Simulation summary

clean Mo(110) vs. amorphous SiO2 with 4.1 OH/nm², initial uptake of dicarbonyl(methylcyclopentadienyl)(nitrosyl)molybdenum with no inhibitor, gas-phase precursor at a pressure of 10 Pa / transition-state theory on optB88-vdW//r2SCAN+rVV10 (no better than guessing on published processes) (remark: r2SCAN+rVV10 missed its lab check on sticking probabilities; first steps on ideal surfaces, not a film's selectivity; one patch of a glass that a learned potential made; the slab has a lower form; this approach missed its lab check on selectivity; uptake on Mo(110) may be too high) / log10 of the uptake rate on Mo(110) over that on SiO2 (250 °C): 9.9 / log10 of the uptake rate on Mo(110) over that on SiO2 (350 °C): 9.1